Calculated properties

Task: estimate the r2SCAN result for Ce-doped polar orthorhombic ZrO2 (Pca2₁) with Ce on 6.25% of cation sites ((001) film, +2% biaxial strain, one Zr30Ce2O64 SQS) (remark: not checked against measurements).
Answer: cell parameter a 5.411 Å, unit-cell parameter b 5.200 Å and c 5.069 Å

Task: estimate the r2SCAN+rVV10 result for the reaction [C2H5O]* + Ru(dmbd)(CO)3 → [C2H5O]Ru(dmbd)(CO)2* + CO (Ru(dmbd)(CO)3 = tricarbonyl(2,3-dimethylbutadiene)ruthenium) at a full inhibitor layer of ethanol (bound by EtOH → C2H5O* + ½ H2; 6.7 per nm²), less one molecule per cell, on bare TiN(100) surface (surface cell area 1.78 nm²) (remark: an unconfirmed saddle).
Answer: Bader charge of the reacting O atom at the transition state -1.13 e, Bader charge of the reacting Ru atom at the transition state 0.74 e and Bader charge of the reacting C atom at the transition state 1.08 e